DFT results

PET-OMat-S (machine-learned potential) gives the NiPtW(110) surface [I4mm] (film thickness 3.8 Å) a surface energy of 2.4 J/m2.
HSE06 predicts that the GaPtBa(001) surface [P2₁3] (film thickness 13.6 Å) (remark: doubtful: it includes the strain energy of another functional's geometry) has a surface energy of 0.8 J/m2.
r2SCAN gives LaFe [R-3m] (remark: doubtful: it relaxed to a cell whose proportions differ from the given one's by over 8%) a density of states within about 0.2 eV of the Fermi level of 1.048 states/eV per atom, a mean Fermi velocity of 2.290 10⁵ m/s, a spin polarisation near the Fermi level of -36.25 %, a shear modulus (Hill average) of 10.94 GPa, a Young's modulus (Hill average) of 27.59 GPa and an elastic constant C11 of 45.15 GPa.
r2SCAN predicts that RhCu5 [Cmmm] has a density of states within about 0.2 eV of the Fermi level of 0.460 states/eV per atom.